Computed values

InF3 (Cmcm) by HSE06 => calculated band gap E_g 6.47 eV; vs experiment: InF3 (R-3c): band gap = 8.2 eV
tetragonal BaCu2O8V2 (I-42d) by r²SCAN+U => n(O 2p) per atom summed over filled states 4.9, barycentre of the filled part of the O 2p band referenced to the valence band edge E_v -2.47 eV
VSi2O6 (Pbca) by HSE06 => calculated E_g (direct) 2.78 eV
monoclinic Cs2PaSe4U (P2/m) by r²SCAN+rVV10 => mean atomic volume 32.7 Å³ per atom